DFT results

Formula; Space group; Theory; High-frequency relative permittivity; Minimum optical vibrational frequency [1/cm]; Highest optical phonon frequency for q → 0 including the nonanalytic term [1/cm]
cesium potassium silver oxide Cs₆KAgO₂; No. 187; r2SCAN meta-GGA; 9.30; -8; 286